Computed values

Sn substituting for Nb in Li3NbO4 in I-43m (1 in 4) was studied in PBEsol, where its substitution energy equals 6.65 eV.